Computed values

DD-PBE0 on HSE06 geometries predicts that Ni on In's site in bixbyite In2O3 (space group Ia-3) (charge -1, spin 1, on the In site with 6 O at a mean 2.18 Å, about S6 symmetry, nucleus: In with 6 O at 2.17 to 2.19 Å, 5.08 Å from the atom with the most spin, mean of 6 alike) (remark: the isotropic part lacks core polarization) has a ¹¹⁵In isotropic hyperfine constant of -0.56 MHz and a ¹¹⁵In anisotropic HF coupling A_aniso (A∥ = A_iso + 2A_aniso) of 0.11 MHz.
r2SCAN on HSE06 geometries gives the vacancy-vacancy pair (V_In–V_O) in monoclinic InGaZnO4 (IGZO) (space group P2/m, monoclinic) (Ga and Zn ordered in rows, charge 0, spin 1/2, on the In site with 6 O at a mean 2.19 Å and the O site with 3 In and 1 Zn at a mean 2.12 Å, about Cs symmetry, nucleus: In with 6 O at 2.15 to 2.21 Å, 3.82 Å from the atom with the most spin) (remark: the isotropic part lacks core polarization) a ¹¹⁵In isotropic hyperfine constant of -1.10 MHz and a ¹¹⁵In anisotropic HF coupling A_aniso (A∥ = A_iso + 2A_aniso) of 0.39 MHz.